* (110)-oriented tetragonal Ti3AuAl2 surface (P4/mmm, #123), film 8.0 angstroms in thickness: EAM (force field) surface energy 1.1 J/m2
* pilsenite (Bi4Te3), (11-20) face, film 9.0 angstroms in thickness: DFT-LDA (remark: doubtful: it includes the strain energy of another functional's geometry) surface energy 0.5 J/m2
* (100)-oriented tetragonal ScHfTi2Sb2 surface (I4mm, #107), film 9.9 angstroms in thickness: SevenNet-l3i5 (machine-learned potential) surface energy 1.2 J/m2
* (100)-oriented monoclinic La2Rh2In3 surface (C2/m, #12), film 14.1 angstroms in thickness: r2SCAN meta-GGA surface energy 1.0 J/m2
* (10-10)-oriented hexagonal Sr2Mg6Zn3 surface (P-62m, #189), film 22.1 angstroms in thickness: GGA-PBEsol surface energy 0.7 J/m2
* PdZn5 (P-62m), (10-10) surface, 16.3 Å film: PET-OMAD-S (machine-learned potential) surface energy 1.2 J/m2
* MgCdHgS3 (Imm2), (010) surface, 10.3 Å film: MS-PBEl (remark: doubtful: it includes the strain energy of another functional's geometry) surface energy 0.3 J/m2
* (10-10)-oriented hexagonal KSrSb surface (P63/mmc, #194), film 5.0 angstroms in thickness: r²SCAN+D3(BJ)-ATM+SOC (remark: doubtful: it includes the strain energy of another functional's geometry) surface energy 0.9 J/m2
* (10-10)-oriented rhombohedral InSbSe2 surface (R-3m, #166), film 4.8 angstroms in thickness: DFT-LDA (remark: doubtful: it includes the strain energy of another functional's geometry) surface energy 0.4 J/m2
* (010)-oriented orthorhombic RbHg2InTe4 surface (I222, #23), film 13.2 angstroms in thickness: r2SCAN meta-GGA surface energy 0.1 J/m2
* (11-20)-oriented trigonal Ta2CN surface (P3m1, #156), film 9.7 angstroms in thickness: DFT-LDA (remark: doubtful: it includes the strain energy of another functional's geometry) surface energy 2.0 J/m2
* (100)-oriented orthorhombic MgHg2Se3 surface (Imm2, #44), film 4.3 angstroms in thickness: r2SCAN meta-GGA surface energy 0.3 J/m2
* (010)-oriented monoclinic Cd3SSe2 surface (Cc, #9), film 19.1 angstroms in thickness: HSE06 hybrid DFT surface energy 0.4 J/m2
* (010)-oriented monoclinic ordered ZnS0.2Se0.4Te0.4 surface (Cm, #8), film 8.2 angstroms in thickness: SOGGA (remark: doubtful: it includes the strain energy of another functional's geometry) surface energy 0.4 J/m2
* (110)-oriented double perovskite Ba2YOsO6 surface, film 11.8 angstroms in thickness: r2SCAN meta-GGA (remark: not the ground state) surface energy 1.6 J/m2
* (100)-oriented orthorhombic AlBP2 surface (Pmn21, #31), film 15.5 angstroms in thickness: r2SCAN meta-GGA surface energy 0.5 J/m2
* (10-10)-oriented hexagonal MgCuP surface (P63mc, #186), film 10.2 angstroms in thickness: r2SCAN meta-GGA surface energy 1.0 J/m2
* Pb3Sn2S2Te3 (Cm), (010) surface, 8.7 Å film: DFT-LDA (remark: doubtful: it includes the strain energy of another functional's geometry) surface energy 0.4 J/m2
* TiFeCuAl (F-43m), (110) surface, 8.3 Å film: rMS-RPBEl (remark: doubtful: it includes the strain energy of another functional's geometry) surface energy 1.8 J/m2
* (010)-oriented monoclinic Ca2CoTeO6 surface (P21/c, #14), film 11.2 angstroms in thickness: rMS-RPBEl (remark: doubtful: it includes the strain energy of another functional's geometry) surface energy 1.0 J/m2
* (100)-oriented tetragonal Ti4Fe surface (I4/m, #87), film 3.5 angstroms in thickness: r2SCAN meta-GGA surface energy 2.3 J/m2
* Cu3O2F2 (P21/c), (010) surface, 9.0 Å film: GGA-PBEsol (remark: doubtful: the cell isn't fully relaxed) surface energy 0.7 J/m2
* (110)-oriented tetragonal K2NiO2 surface (I4/mmm, #139), film 5.5 angstroms in thickness: HSE06 hybrid DFT surface energy 0.2 J/m2
* (11-20)-oriented rhombohedral Y2BiTe surface (R-3m, #166), film 4.4 angstroms in thickness: MACE-MPA-0 (machine-learned potential) surface energy 0.6 J/m2
* (001)-oriented orthorhombic Ba2IrO3 surface (Immm, #71), film 13.3 angstroms in thickness: GGA-PBEsol surface energy 0.5 J/m2
* Sc6PtSe2 (P-62m), (10-10) surface, 6.5 Å film: MACE-MPA-0 (machine-learned potential) surface energy 0.6 J/m2
* Ba2Al (P-62m), (10-10) surface, 15.2 Å film: DFT-LDA (remark: doubtful: it includes the strain energy of another functional's geometry) surface energy 0.6 J/m2
* SrRuIrSi2 (I-4m2), (100) surface, 6.2 Å film: MACE-MPA-0 (machine-learned potential) surface energy 1.6 J/m2
* (100)-oriented orthorhombic CdHg2SSe2 surface (Cmc21, #36), film 6.4 angstroms in thickness: GGA-PBEsol surface energy 0.2 J/m2
* (10-10)-oriented hexagonal PtAg5 surface (P-62m, #189), film 12.8 angstroms in thickness: BEEF-vdW (remark: doubtful: it includes the strain energy of another functional's geometry) surface energy 0.9 J/m2
* MgHfO3 (R-3), (10-11) surface, 13.1 Å film: WC (remark: doubtful: it includes the strain energy of another functional's geometry) surface energy 1.7 J/m2
* (100)-oriented tetragonal Ni2ZrGe2 surface (P4/nmm, #129), film 3.8 angstroms in thickness: TM (remark: doubtful: it includes the strain energy of another functional's geometry) surface energy 1.8 J/m2